Within HSE06 on r2SCAN geometries, an O atom (bonded to 1 Ga and 3 Zn; 3.24 Å from the defect) at an O vacancy holding one H (charge -1; as H on metal; the missing O was bonded to 1 In, 1 Ga and 1 Zn; nearest metals Ga at 1.5 Å, Zn at 1.9 Å, In at 2.0 Å, Zn at 3.4 Å and Zn at 3.7 Å) in amorphous In-Ga-Zn-O (In:Ga:Zn = 2:1:2) (remark: such values missed their lab check; a learned potential made the glass; it may ionize in a larger cell; metals trap two of the electrons, and in HSE06 such forms are almost never as stable as charge +1) is found to have a ¹⁷O C_Q of 3.39 MHz. Interstitial C next to interstitial C in 4H-SiC (P63mc) (net spin 0 μB at charge +2 and 1 μB at charge +1) was studied in DFT (r2SCAN) (remark: such barriers missed their lab check, and real ones can be far lower), where its classical hole-capture energy barrier from the crossing of the configuration-coordinate curves, initial charge +1 equals 0.08 eV and its Marcus hole-capture barrier, q = +1 equals 0.08 eV. An O atom (bonded to 1 In and 3 Zn; 3.18 Å from the defect) at interstitial H (charge -1; as a hydroxyl; nearest metals Zn at 2.3 Å, Zn at 2.3 Å, Zn at 2.6 Å, Zn at 2.7 Å and In at 2.8 Å) in amorphous In-Ga-Zn-O (In:Ga:Zn = 1:3:6) was studied in HSE06 on r2SCAN geometries (remark: such values missed their lab check; a learned potential made the glass; metals trap two of the electrons, and in HSE06 such forms are almost never as stable as charge +1), where its ¹⁷O C_Q equals 2.23 MHz. Within hybrid DFT (HSE06), the (La_Hf–F_O) defect complex in tetragonal HfSiO4 (hafnium(IV) silicate) (I41/amd, #141) (Q = -1, S = 1/2, point group ~Cs) (remark: this charge is never the stable one) is found to have a total spin population on the F atoms of 0.00 electrons, a total spin population on the Hf atoms of 0.06 electrons, a total spin population on the La atoms of 0.00 electrons, a total spin population on the O atoms of 0.41 electrons and a total spin population on the Si atoms of 0.54 electrons.